Simulation summary

## amorphous Ga-Zn mixed oxide with a molar Ga-to-Zn ratio of 1:2, Zn atom (bonded to 4 O at 1.92 to 2.08 Å), defect-free, quenched sample 3
r2SCAN meta-GGA results
remark: such values missed their lab check; a learned potential made the glass
quadrupole coupling C_Q of ⁶⁷Zn: 20.0 MHz
field-gradient asymmetry η: 0.64

## bare (0001)-oriented slab of hexagonal La2O3, surface O atom (bonded to 4 La; 0.6 Å below the adsorbate-free surface's top heavy atom) beside intact adsorbed pyridine, coverage 0.83 per nm²
r2SCAN on r2SCAN+rVV10 geometries results
remark: a little less sure, as it converged slowly
Bader charge of O (with the core hole, counting its charge): -0.84 e